DFT results

| Formula | System | Method | Remark | In 3d core-level binding energy shift relative to the In average in the defect-free film [eV] |
|---|---|---|---|---|
| amorphous InGaZnO4 of low density (4.75 g/cm³) | In atom (with a share of the trapped electrons; neighbours O at 2.14, 2.16, 2.18, 2.33 and 2.41 Å; nearest metal In at 2.97 Å; 2.78 Å from the defect) at interstitial H (charge -1; as a hydroxyl; nearest metals Zn at 2.5 Å, In at 2.8 Å, Ga at 2.9 Å, In at 2.9 Å and Ga at 3.5 Å) | r2SCAN ΔSCF | not checked against measurements; a learned potential made the glass; it may ionize in a larger cell; metals trap two of the electrons, and in HSE06 such forms are almost never as stable as charge +1; includes a lasting rearrangement of the glass; without the cell's charged background, about 0.2 eV higher per unit of positive charge | -0.49 |